Simulation summary

DFT-r2SCAN gives W4Rh (R-3m, No. 166) an E_form of 0.18 eV/atom.